Simulation summary

* AgAlTeSe in I212121, No. 24: HSE06 (remark: doubtful: it includes the strain energy of another functional's geometry) ΔE_mix vs. I-42d AgAlTe2 and I-42d AgAlSe2 14.47 meV atom⁻¹